DFT results

H-terminated Si(100)-(2×1) with one H per dimer atom, reaction Si-H* + MgCp2 → Si-Mg(C5H5)* + CpH (ligand exchange on a hydrogen-ended surface), 1.18 nm² supercell by r2SCAN+rVV10 (remark: not checked against measurements) => pre-reaction adsorption energy, negative when bound -0.48 eV, E_rxn (separated products vs. separated reactants) 0.72 eV, ΔE_rxn from the separated reactants to the adsorbed products, prior to desorption 0.30 eV, desorption energy of the gaseous product 0.41 eV
OH-terminated α-cristobalite SiO2(101) (4.9 single silanols/nm²), etch step (*O)2SiF2 + CF2(g) → (*O)SiF2-CF2-*O (CF2 inserting into the Si-O back bond; once the site has reacted with 1 HF), 1.63 nm² supercell by rev-vdW-DF2//r2SCAN+rVV10 (remark: not checked against measurements) => binding energy of the reactant on the surface before reaction (negative if bound) -0.38 eV, reaction energy relative to the separated reactants -0.94 eV